Simulation summary

Within TASK, beta-gallium(III) nitride is found to have a calculated energy band gap of 2.92 eV. Experiment gives it a band gap of 3.3 eV (zincblende, 0 K).